Computed values

Hf hopping along the Rh/TiN coincidence interface (Rh(111) ∥ TiN(111), Ti-terminated), coincidence-site match of 16:13 surface cells, θ = 13.9°, TiN strain -0.4%, -0.4% / PBEsol (remark: the same calculation in r2SCAN missed its lab check; an idealized interface) / relative energy of substitutional Hf, referenced to the most stable Hf state there 0.00 eV